Calculated properties

With r²SCAN, we obtain for Ni9Co3Na2As7 in P-6 an energy of formation of -0.30 eV/atom.
With PBEsol, we obtain for RhCrTe in F-43m an energy of formation of 0.01 eV/atom.
Calculations on CaGeO6H6 in R3 with r2SCAN+rVV10 yield an energy of formation of -1.60 eV/atom.
With PBE, we obtain for Y2RhAs in Cmcm an energy of formation of -1.09 eV/atom.
Calculations on VZn in P4/mmm with r²SCAN yield an energy of formation of 0.01 eV/atom.
Calculations on Sc7NI12 in R-3 with r2SCAN+rVV10 yield an energy of formation of -1.38 eV/atom.
Calculations on Rb2OsO2Cl4 in I4/mmm with r2SCAN+rVV10 yield an energy of formation of -1.54 eV/atom.
With PBE, we obtain for Cr2NbO6 in P312 an energy of formation of -2.11 eV/atom.
With r²SCAN, we obtain for Rh10Mg2H3 in P-3m1 an energy of formation of -0.17 eV/atom.
Calculations on MnGe3O7 in R-3 with r2SCAN+U+rVV10 yield an energy of formation of -1.88 eV/atom.
Calculations on TlNbWO6 in Ima2 with r²SCAN yield an energy of formation of -2.37 eV/atom.
With PBE, we obtain for RhTeBr in F-43m an energy of formation of -0.44 eV/atom.